Simulation summary

[r2SCAN+rVV10] W2SSe3 [P3m1]: a-axis length = 3.266 Å, lattice constant c = 25.96 Å
[r2SCAN meta-GGA] (001) Cr4AlTe8 surface [F-43m], 5.5 Å thick layer: work function φ = 5.27 eV
[rVV10] InGaGe2Te6 [P312]: bulk elastic modulus = 28 GPa
[HSE06 hybrid DFT] NbPdZn2, (110)-cut slab, around 8 Å in thickness, indices relative to the ordered structure's axes, outermost Nb exchanged for Ta: theoretical bandgap = 0.00 eV